crystal & symmetry & case & theory & remark & result \\
\hline
W2CSi & P-6m2, no. 187 & - & r2SCAN & - & mean density of states in a window of roughly ±0.2 eV centred on EF 0.289 states/eV per atom; Fermi velocity averaged over the Fermi surface 5.151 10⁵ m/s; Hill shear modulus 180.8 GPa; Young's modulus (Voigt–Reuss–Hill average) 451.3 GPa; C11 462.2 GPa; C12 180.4 GPa \\
TiMo3CN3 & P3m1, no. 156 & - & LAK & - & mean density of states in a window of roughly ±0.2 eV centred on EF 0.308 states/eV per atom \\
TaNbMo4 & F-43m & - & WC & - & mean density of states in a window of roughly ±0.2 eV centred on EF 1.163 states/eV per atom \\
Mg3Cu3P4 & P-43m, no. 215 & - & LDA & - & mean density of states in a window of roughly ±0.2 eV centred on EF 0.488 states/eV per atom \\
L21 CuRh2Sn & - & - & revPBE & - & mean density of states in a window of roughly ±0.2 eV centred on EF 0.402 states/eV per atom; Fermi velocity averaged over the Fermi surface 5.060 10⁵ m/s \\
RuPd2NiGe2 & P-4m2 & +1% biaxial strain in the (001) plane, other dimensions held & PBEsol & - & mean density of states in a window of roughly ±0.2 eV centred on EF 0.772 states/eV per atom; strain-induced change in total energy 3.177 meV/atom; average in-plane stress (σxx + σyy)/2 (tensile > 0) 3.516 GPa \\
TaWMo3P5 & P3m1 & - & PBEsol & - & mean density of states in a window of roughly ±0.2 eV centred on EF 0.394 states/eV per atom \\
TaSi4C5 & Cm, no. 8 & - & GFN1-xTB (tight binding) & - & mean density of states in a window of roughly ±0.2 eV centred on EF 0.366 states/eV per atom; Hill shear modulus 85.44 GPa; Young's modulus (Voigt–Reuss–Hill average) 221.9 GPa; νH 0.299; polycrystalline longitudinal sound velocity 7.738 km/s; polycrystalline transverse sound velocity 4.145 km/s \\
hcp magnesium & P6_3/mmc, no. 194 & under 3 GPa pressure & PBE & doubtful & mean density of states in a window of roughly ±0.2 eV centred on EF 0.348 states/eV per atom \\
InNbS4 & P-6m2, no. 187 & ε_biax = +2.4% in the (0001) plane & PBE+D3(BJ) & - & mean density of states in a window of roughly ±0.2 eV centred on EF 1.146 states/eV per atom; strain-induced change in total energy 7.933 meV/atom; average in-plane stress (σxx + σyy)/2 (tensile > 0) 1.671 GPa \\
aluminum antimonide (AlSb) & I-4m2, no. 119 & - & PBEsol & - & mean density of states in a window of roughly ±0.2 eV centred on EF 0.384 states/eV per atom; Fermi velocity averaged over the Fermi surface 11.74 10⁵ m/s \\
ordered Sn0.4Si0.6 & Imm2, no. 44 & ε_biax = +1% in the (100) plane & PBEsol & - & mean density of states in a window of roughly ±0.2 eV centred on EF 0.069 states/eV per atom; strain-induced change in total energy 2.223 meV/atom; average in-plane stress (σxx + σyy)/2 (tensile > 0) 1.351 GPa \\